First-principles data

the gas-phase dissociative ionization e⁻ + ZnBrI → ZnI⁺ + Br + 2 e⁻ by r2SCAN-D4//ωB97X-D3(BJ) (remark: not checked against measurements) -> 0 K thermochemical threshold energy 12.29 eV
RuAl(110) (clean surface), Al atom (bonded to 3 C, and to 2 Ru and Al of the surface) of intact adsorbed AlEt3, coverage 1.00 per nm² by r2SCAN ΔSCF on r2SCAN+rVV10 geometries (remark: its lab check passed, but had no case like this) -> ΔBE(Al 2p3/2) vs. the substrate peak 0.64 eV, Al 2p3/2 CLS in the initial-state approximation, relative to the substrate peak 0.25 eV, final-state relaxation term in BE(Al 2p3/2) − BE(substrate Al 2p3/2) 0.39 eV
cyclo[CCCH$_{2}$CHCHCHCHCH](ads) on IrAl(110), Al/Ir-terminated by r2SCAN+rVV10//rev-vdW-DF2 (remark: the same calculation in rev-vdW-DF2 missed its lab check) -> formation energy ΔE$_{f}$ with respect to gaseous CH$_{4}$ and H$_{2}$ 9.17 eV
Fe (space group Im$\bar{3}$m), interstitial H atom, ferromagnetic, under 1 bar of H2, if no compound forms by PBEsol on rescaled RPBE geometries -> log₁₀ c$_{eq}$ (dissolved H atoms per host atom, T = 100 °C) -5.4, log₁₀ c$_{eq}$ (dissolved H atoms per host atom, T = 400 °C) -4.2, log₁₀ c$_{eq}$ (dissolved H atoms per host atom, T = 800 °C) -3.7
an isolated pair of neutral Y and Hf atoms, lowest electronic state found by scalar-relativistic r2SCAN -> energy of the HOMO with the atoms 2.4 Å apart -3.33 eV
transition state 2 for aqueous-phase rupture of the Sc–O bond by HF plus H$_{3}$O⁺ in a Sc(OH)F(H$_{2}$O)-OSc(OH)$_{2}$(H$_{2}$O) cluster representing Sc$_{2}$O$_{3}$, 3 further explicit waters, etchant at 1 mol/L, its parts already together, a path on which the metal first binds the new group; at this point: Sc-O breaks by ωB97M-V/SMD//B3LYP-D4 -> Sc-O WBO (bond to leaving group) 0.06, IAO partial charge of the central Sc 1.49 e, partial charge on the leaving oxygen from intrinsic atomic orbital analysis -0.83 e
wurtzite AlN with Nd on 16.7% of the cation sites, stress-free, one quasi-random Al40Nd8N48 cell, single domain by HSE06 (remark: the same calculation in r2SCAN+rVV10 missed its lab check) -> piezoelectric strain constant d$_{33}$ 6.7 pm/V, piezoelectric strain constant d$_{31}$ -3.2 pm/V, piezoelectric strain constant d$_{15}$ -5.4 pm/V, d33,f (clamped film, along c) 4.46 pm/V
monoclinic HfO$_{2}$(001) slab supported on non-crystalline SiO$_{2}$, interstitial H (charge +1; 1.5 Å into the amorphous SiO2 from the interface; nearest its centre are H at 0.0 Å, O at 1.0 Å and O at 2.1 Å) in a stack by PBEsol on HSE06 geometries (remark: atoms' shifts narrowly missed their lab check; one small model of the interface) -> defect-induced initial-state ΔE$_{B}$(Si 2p) for one atom at a distance of 3.9 Å from the defect center 0.33 eV